Simulation summary

At the r²SCAN+rVV10 level, amorphous Sb30Ge17Te34Se19 (remark: a learned potential made the glass) shows a mean Born charge (Ge) of 2.37 e, a mean Born charge (Sb) of 2.88 e, a mean Born charge (Se) of -2.53 e and a mean Born charge (Te) of -2.30 e.

According to r²SCAN+rVV10, melt-quenched amorphous Hf-Sc-O (cation ratio Hf:Sc = 65:35) (remark: a learned potential made the glass) has a mean Born charge (Hf) of 4.97 e, a mean Born charge (O) of -2.49 e and a mean Born charge (Sc) of 3.77 e.

According to r²SCAN+rVV10, amorphous Si82Ge10Ca8 oxide (remark: a learned potential made the glass; the cells have voids) has a mean Born charge (Ca) of 2.31 e, a mean Born charge (Ge) of 3.19 e, a mean Born charge (O) of -1.64 e and a mean Born charge (Si) of 3.22 e.

According to r²SCAN+rVV10, melt-quenched amorphous P-doped SiO2 (18 cation % P) (remark: a learned potential made the glass) has a mean Born charge (O) of -1.57 e, a mean Born charge (P) of 3.38 e and a mean Born charge (Si) of 3.26 e.

According to r²SCAN+rVV10, amorphous Hf57Ti24Al11Si8 oxide (remark: a learned potential made the glass) has a mean Born charge (Al) of 3.12 e, a mean Born charge (Hf) of 5.02 e, a mean Born charge (O) of -2.37 e, a mean Born charge (Si) of 3.63 e and a mean Born charge (Ti) of 4.67 e.

According to r²SCAN+rVV10, amorphous Ge35As30Se35 (remark: a learned potential made the glass) has a mean Born charge (As) of -0.24 e, a mean Born charge (Ge) of 1.94 e and a mean Born charge (Se) of -1.80 e.

According to r²SCAN+rVV10, melt-quenched amorphous Zr-Nb-Al-O (cation ratio Zr:Nb:Al = 55:25:20) (remark: a learned potential made the glass) has a mean Born charge (Al) of 3.14 e, a mean Born charge (Nb) of 5.84 e, a mean Born charge (O) of -2.46 e and a mean Born charge (Zr) of 5.21 e.

At the r²SCAN+rVV10 level, melt-quenched amorphous germanium-tellurium-selenium (28 at.% Ge, 17 at.% Te and 55 at.% Se) (remark: a learned potential made the glass) shows a mean Born charge (Ge) of 2.38 e, a mean Born charge (Se) of -1.25 e and a mean Born charge (Te) of 0.05 e.

At the r²SCAN+rVV10 level, melt-quenched amorphous IGTO (Sn:In:Ga = 72:23:5) (remark: a learned potential made the glass) shows a mean Born charge (Ga) of 3.04 e, a mean Born charge (In) of 3.38 e, a mean Born charge (O) of -2.09 e and a mean Born charge (Sn) of 4.10 e.

According to r²SCAN+rVV10, melt-quenched amorphous Si35Sr7.2O19.1N38.7 (remark: a learned potential made the glass) has a mean Born charge (N) of -2.31 e, a mean Born charge (O) of -1.96 e, a mean Born charge (Si) of 3.10 e and a mean Born charge (Sr) of 2.52 e.

According to r²SCAN+rVV10, melt-quenched amorphous In-Sn-Ge-O (cation ratio In:Sn:Ge = 52:36:12) (remark: a learned potential made the glass) has a mean Born charge (Ge) of 3.60 e, a mean Born charge (In) of 3.34 e, a mean Born charge (O) of -2.08 e and a mean Born charge (Sn) of 4.03 e.

At the r²SCAN+rVV10 level, amorphous Si39Hf37Al24 oxide (remark: a learned potential made the glass) shows a mean Born charge (Al) of 2.89 e, a mean Born charge (Hf) of 4.54 e, a mean Born charge (O) of -1.96 e and a mean Born charge (Si) of 3.39 e.